Calculated properties

* Mn2AlB2 MAB phase (space group Cmmm), +2.4% biaxial strain in the (100) plane, other dimensions held: optB88-vdW magnetization M 0.18 μB/atom